DFT results

Crystal	Symmetry	System	Functional	Remark	Result
α-quartz SiO2	P3_221	Fe interstitial (Fe_i), charge +2, spin 2, about C1 symmetry, nucleus: O with 2 Si at 1.67 Å and 1 Fe at 2.01 Å, 2.01 Å from the atom with the most spin, mean of 2 alike	PBEsol on HSE06 geometries	-	¹⁷O A_iso -6.57 MHz; ¹⁷O dipolar hyperfine coupling T (A∥ = a_iso + 2T) -1.78 MHz; oxygen-17 quadrupole coupling constant (QCC) -4.16 MHz; integrated spin magnetization in the atom's Voronoi volume 0.077 electrons
monoclinic HfO2	P21/c	Y on Hf's site, charge +1, spin 1, about C1 symmetry, nucleus: O with 2 Hf at 2.04 to 2.25 Å and 1 Y at 2.27 Å, 2.81 Å from the atom with the most spin	HSE	a lower, rearranged state exists	¹⁷O A_iso -31.3 MHz; ¹⁷O dipolar hyperfine coupling T (A∥ = a_iso + 2T) -37.3 MHz; oxygen-17 quadrupole coupling constant (QCC) -8.35 MHz; asymmetry of the EFG tensor 0.09; integrated spin magnetization in the atom's Voronoi volume 0.520 electrons; PAW-sphere s spin population of the atom 0.011 electrons
ZnGaInO4	P2/m	Si-vacancy pair (SiGa–VZn), Ga and Zn ordered in rows, charge 0, spin 1/2, about C1 symmetry, nucleus: O with 1 Ga at 1.89 Å and 1 Zn at 1.99 Å, with the most spin	PBEsol on HSE06 geometries	this charge is never the stable one	¹⁷O A_iso -22.8 MHz; ¹⁷O dipolar hyperfine coupling T (A∥ = a_iso + 2T) -88.9 MHz; oxygen-17 quadrupole coupling constant (QCC) -8.15 MHz; integrated spin magnetization in the atom's Voronoi volume 0.602 electrons
alpha-Al2O3	R-3c	As on Al's site, charge -3, spin 1/2, about C1 symmetry, nucleus: O with 3 Al at 1.77 to 1.84 Å, 2.35 Å from the atom with the most spin	r2SCAN on HSE06 geometries	this charge is never the stable one; in a test radical the isotropic part was over 25% off the all-electron value	¹⁷O A_iso -102 MHz; ¹⁷O dipolar hyperfine coupling T (A∥ = a_iso + 2T) -15.8 MHz
β-Ga2O3	C2/m	Al on Ga's site next to a vacancy of Ga, charge -1, spin 1, on the Ga site with 4 O at a mean 1.84 Å and the Ga site with 4 O at a mean 1.84 Å, about C2h symmetry, nucleus: O with 2 Ga at 1.97 Å, with the most spin, mean of 2 alike	PBEsol on HSE06 geometries	-	¹⁷O A_iso -13.3 MHz; ¹⁷O dipolar hyperfine coupling T (A∥ = a_iso + 2T) -54.0 MHz; oxygen-17 quadrupole coupling constant (QCC) -10.6 MHz; integrated spin magnetization in the atom's Voronoi volume 0.748 electrons
ZrHfO4	Pc	Hf-site Al (AlHf), polar orthorhombic phase, Hf and Zr in alternate (001) planes, charge +1, spin 1, about C1 symmetry, nucleus: O with 2 Hf at 2.09 to 2.19 Å, 1 Zr at 2.23 Å and 1 O at 2.26 Å, 4.97 Å from the atom with the most spin	DD-PBE0 on HSE06 geometries	a lower, rearranged state exists	¹⁷O A_iso -27.0 MHz; ¹⁷O dipolar hyperfine coupling T (A∥ = a_iso + 2T) -28.9 MHz; oxygen-17 quadrupole coupling constant (QCC) -4.67 MHz; integrated spin magnetization in the atom's Voronoi volume 0.354 electrons
rutile GeO2	P42/mnm	vacancy of O, charge +1, spin 1/2, about C2v symmetry, nucleus: O with 3 Ge at 1.86 to 1.95 Å, 1.86 Å from the atom with the most spin	PBEsol on HSE06 geometries	this charge is never the stable one	¹⁷O A_iso -133 MHz; ¹⁷O dipolar hyperfine coupling T (A∥ = a_iso + 2T) -12.9 MHz; oxygen-17 quadrupole coupling constant (QCC) 8.89 MHz; integrated spin magnetization in the atom's Voronoi volume 0.093 electrons
anatase TiO2	I41/amd	Fe on Ti's site, charge +1, spin 3/2, about D2d symmetry, nucleus: O with 3 Ti at 1.93 to 1.97 Å, 4.24 Å from the atom with the most spin, mean of 8 alike	PBEsol on HSE06 geometries	a lower, rearranged state exists	¹⁷O A_iso -0.14 MHz; ¹⁷O dipolar hyperfine coupling T (A∥ = a_iso + 2T) -0.29 MHz; oxygen-17 quadrupole coupling constant (QCC) -0.85 MHz; integrated spin magnetization in the atom's Voronoi volume 0.004 electrons
cubic Y2O3	Ia-3	O-site N (NO), charge +3, spin 1, about C1 symmetry, nucleus: O with 1 N at 1.26 Å and 3 Y at 2.38 to 2.65 Å, 1.26 Å from the atom with the most spin	PBEsol on HSE06 geometries	this charge is never the stable one	¹⁷O A_iso -8.02 MHz; ¹⁷O dipolar hyperfine coupling T (A∥ = a_iso + 2T) 22.6 MHz; oxygen-17 quadrupole coupling constant (QCC) -7.27 MHz; integrated spin magnetization in the atom's Voronoi volume 0.527 electrons
hafnon (HfSiO4)	-	Hf vacancy (VHf), charge -3, spin 1/2, about Cs symmetry, nucleus: O with 1 Si at 1.63 Å and 2 Hf at 2.11 to 2.31 Å, 2.84 Å from the atom with the most spin, mean of 2 alike	PBEsol on HSE06 geometries	this charge is never the stable one	¹⁷O A_iso -2.59 MHz; ¹⁷O dipolar hyperfine coupling T (A∥ = a_iso + 2T) -4.20 MHz; oxygen-17 quadrupole coupling constant (QCC) 2.64 MHz; integrated spin magnetization in the atom's Voronoi volume 0.025 electrons
monoclinic ZrO2	P2_1/c	Zr-site Sb (SbZr), charge 0, spin 1/2, about C1 symmetry, nucleus: O with 3 Zr at 2.15 to 2.27 Å and 1 Sb at 2.28 Å, 2.28 Å from the atom with the most spin	r2SCAN on HSE06 geometries	this charge is never the stable one; in a test radical the isotropic part was over 25% off the all-electron value	¹⁷O A_iso -45.6 MHz; ¹⁷O dipolar hyperfine coupling T (A∥ = a_iso + 2T) -8.69 MHz
wurtzite ZnO	-	Zn-site Sn (SnZn), charge +1, spin 1/2, about C3v symmetry, nucleus: O with 4 Zn at 1.96 to 1.99 Å, 3.79 Å from the atom with the most spin, mean of 9 alike	PBEsol on HSE06 geometries	probably depends on the cell's size	¹⁷O A_iso -16.2 MHz; ¹⁷O dipolar hyperfine coupling T (A∥ = a_iso + 2T) -0.68 MHz; oxygen-17 quadrupole coupling constant (QCC) -0.35 MHz; integrated spin magnetization in the atom's Voronoi volume 0.009 electrons
sinoite (Si2N2O)	-	nitrogen–silicon divacancy (VN–VSi), charge +1, spin 1, about C1 symmetry, nucleus: O with 2 Si at 1.62 to 1.63 Å, 2.62 Å from the atom with the most spin	PBEsol on HSE06 geometries	-	¹⁷O A_iso -1.37 MHz; ¹⁷O dipolar hyperfine coupling T (A∥ = a_iso + 2T) -5.09 MHz; oxygen-17 quadrupole coupling constant (QCC) -4.78 MHz; integrated spin magnetization in the atom's Voronoi volume 0.059 electrons